Computed values

Compound & Space group & Case & Functional & Remark & Result \\
\hline
4H-carborundum & P6_3mc & Mo in an interstitial position (Mo_i), at the energy minimum of the migration path & HSE06 & a rival form or path lies close; the supercell may bias an open shell's anisotropy; not checked against measurements & lowest principal value of the elastic dipole (positive if it expands the crystal) (charge +1, Fermi level at the valence band top) 11.3 eV; middle principal value of the elastic dipole (positive if it expands the crystal) (charge +1, Fermi level at the valence band top) 26.0 eV; highest principal value of the elastic dipole (positive if it expands the crystal) (charge +1, Fermi level at the valence band top) 26.0 eV \\
monoclinic hafnium dioxide & P2_1/c & Hf-site Li (LiHf), ground-state structure at each charge state q & HSE06 & not checked against measurements & lowest principal value of the elastic dipole (positive if it expands the crystal) (charge -3, Fermi level at the valence band top) 1.3 eV; middle principal value of the elastic dipole (positive if it expands the crystal) (charge -3, Fermi level at the valence band top) 2.7 eV; highest principal value of the elastic dipole (positive if it expands the crystal) (charge -3, Fermi level at the valence band top) 15.3 eV \\
HfZrO4 & Pc & Al on Zr's site next to a vacancy of O, an ordered alloy, in its lowest form at each charge & DD-r²SCAN & the supercell may bias an open shell's anisotropy; not checked against measurements & lowest principal value of the elastic dipole (positive if it expands the crystal) (charge 0) -18.5 eV; middle principal value of the elastic dipole (positive if it expands the crystal) (charge 0) -11.8 eV; highest principal value of the elastic dipole (positive if it expands the crystal) (charge 0) -1.9 eV \\
diamond cubic Si & Fd-3m & interstitial C next to interstitial F, in its lowest form at each charge & DD-r²SCAN & - & lowest principal value of the elastic dipole (positive if it expands the crystal) (charge -1, Fermi level at the valence band top) -0.8 eV; middle principal value of the elastic dipole (positive if it expands the crystal) (charge -1, Fermi level at the valence band top) 7.1 eV; highest principal value of the elastic dipole (positive if it expands the crystal) (charge -1, Fermi level at the valence band top) 19.6 eV \\
wurtzite aluminium nitride & - & Al-site B (BAl), ground-state structure at each charge state q & HSE06 & not checked against measurements & lowest principal value of the elastic dipole (positive if it expands the crystal) (charge +1, Fermi level at the valence band top) -12.8 eV; middle principal value of the elastic dipole (positive if it expands the crystal) (charge +1, Fermi level at the valence band top) -7.9 eV; highest principal value of the elastic dipole (positive if it expands the crystal) (charge +1, Fermi level at the valence band top) 1.1 eV \\
monoclinic gallia & - & O-site C neighboring Li in an interstitial position (C_O–Li_i), ground-state structure at each charge state q & HSE06 & not checked against measurements & lowest principal value of the elastic dipole (positive if it expands the crystal) (charge +1, Fermi level at the valence band top) -3.3 eV; middle principal value of the elastic dipole (positive if it expands the crystal) (charge +1, Fermi level at the valence band top) 14.3 eV; highest principal value of the elastic dipole (positive if it expands the crystal) (charge +1, Fermi level at the valence band top) 20.0 eV \\
monoclinic zirconium oxide & - & Zr-site Hg (HgZr), ground-state structure at each charge state q & DD-r²SCAN & not checked against measurements & lowest principal value of the elastic dipole (positive if it expands the crystal) (charge -2, Fermi level at the valence band top) 7.1 eV; middle principal value of the elastic dipole (positive if it expands the crystal) (charge -2, Fermi level at the valence band top) 12.7 eV; highest principal value of the elastic dipole (positive if it expands the crystal) (charge -2, Fermi level at the valence band top) 18.8 eV \\
alpha-quartz silicon dioxide & P3_221 & Au in an interstitial position (Au_i), at the energy minimum of the migration path & r²SCAN & a rival form or path lies close; not checked against measurements & lowest principal value of the elastic dipole (positive if it expands the crystal) (charge +1, Fermi level at the valence band top) 3.0 eV; middle principal value of the elastic dipole (positive if it expands the crystal) (charge +1, Fermi level at the valence band top) 3.7 eV; highest principal value of the elastic dipole (positive if it expands the crystal) (charge +1, Fermi level at the valence band top) 7.2 eV \\